First-principles data

PBEsol gives the point defect Ti_{Y} (site 2 of 2) in yttrium silicide (YSi3) in No. 139 (25% Ti substitution) an average DOS within approximately ±0.4 eV of the Fermi level of 0.459 states/eV per atom.
HSE06 predicts that the neutral point defect V_{C} (site 2 of 5) in titanium tantalum tungsten carbide (Ti3TaWC5) in No. 160 (40-atom supercell, referenced to the pure elements) (remark: doubtful: it includes the strain energy of another functional's geometry) has a defect formation energy of 0.77 eV.
HSE06 predicts that the point defect Sn_{Se} in stannite Cu2CdGeSe4 (sublattice concentration 1/16) has a substitution energy of 2.58 eV.
r2SCAN gives the (001) surface of PuSb in Fm-3m (12.3 Å film) a surface energy per unit area of 0.55 J m-2.
AM05 gives a TeSe(001) slab in No. 19 (film thickness 11.2 Å) (remark: doubtful: it includes the strain energy of another functional's geometry) a surface energy per unit area of 0.11 J m-2.
PBEsol gives Cd5Se3Te2 in No. 160 a formation energy of -0.48 eV per atom.
HSE06 predicts that zirconium chromium boride (ZrCrB) in No. 129 has an average DOS within approximately ±0.2 eV of the Fermi level of 0.529 states/eV per atom.
PBEsol gives a K2GeF6(110) slab in No. 225 (film thickness 5.8 Å) a surface energy per unit area of 0.15 J m-2.